{"formula": "amorphous InGaZnO4 of low density (4.75 g/cm³)", "case": "Zn atom (bonded to 4 O at 1.90 to 2.07 Å), defect-free, quenched sample 8", "xc": "LAK on r2SCAN geometries", "remark": "such values missed their lab check; a learned potential made the glass", "electric quadrupole interaction constant C_Q(⁶⁷Zn) [MHz]": 21.6}
{"formula": "amorphous indium gallium zinc oxide with an atomic ratio of In:Ga:Zn = 1:1:2", "case": "Zn atom (bonded to 4 O; 3.72 Å from the defect) at interstitial H (charge +1; as a hydroxyl; nearest metals Zn at 2.6 Å, In at 2.6 Å, In at 2.8 Å, Zn at 2.8 Å and Ga at 3.0 Å)", "xc": "HSE06 on r2SCAN geometries", "remark": "such values missed their lab check; a learned potential made the glass", "electric quadrupole interaction constant C_Q(⁶⁷Zn) [MHz]": 29.3}
{"formula": "amorphous indium gallium zinc oxide with an atomic ratio of In:Ga:Zn = 1:1:4", "case": "Zn atom (bonded to 4 O; 3.54 Å from the defect) at interstitial H (charge +1; as a hydroxyl; nearest metals Zn at 2.3 Å, Zn at 2.5 Å, Zn at 2.5 Å, In at 2.6 Å and Ga at 2.7 Å)", "xc": "HSE06 on r2SCAN geometries", "remark": "such values missed their lab check; a learned potential made the glass", "electric quadrupole interaction constant C_Q(⁶⁷Zn) [MHz]": -22.1}
{"formula": "a-InZnO (In:Zn = 1:3)", "case": "Zn atom (bonded to 4 O and 1 H; to 4 O without the defect; 1.83 Å from the defect) at interstitial H (charge -1; as H on metal; nearest metals Zn at 1.6 Å, Zn at 1.8 Å, Zn at 1.8 Å, Zn at 2.5 Å and Zn at 3.3 Å)", "xc": "r2SCAN", "remark": "such values missed their lab check; a learned potential made the glass; usually not the lowest form at this charge", "electric quadrupole interaction constant C_Q(⁶⁷Zn) [MHz]": 10.3, "electric field gradient asymmetry parameter": 0.67}
{"formula": "a-GaZnO (Ga:Zn = 1:5)", "case": "Zn atom (bonded to 5 O; to 4 O without the defect; 2.55 Å from the defect) at interstitial H (charge -1; as a hydroxyl; nearest metals Zn at 2.2 Å, Ga at 2.3 Å, Zn at 2.5 Å, Zn at 2.6 Å and Zn at 2.7 Å)", "xc": "r2SCAN", "remark": "such values missed their lab check; a learned potential made the glass; metals trap two of the electrons, and in HSE06 such forms are almost never as stable as charge +1; includes a lasting rearrangement of the glass", "electric quadrupole interaction constant C_Q(⁶⁷Zn) [MHz]": 22.8, "electric field gradient asymmetry parameter": 0.53}
{"formula": "amorphous indium gallium zinc oxide with an atomic ratio of In:Ga:Zn = 1:4:1", "case": "Zn atom (bonded to 4 O at 1.86 to 2.01 Å), sample 1, generated by quenching, no defect introduced", "xc": "r2SCAN", "remark": "such values missed their lab check; a learned potential made the glass", "electric quadrupole interaction constant C_Q(⁶⁷Zn) [MHz]": -22.5, "electric field gradient asymmetry parameter": 0.32}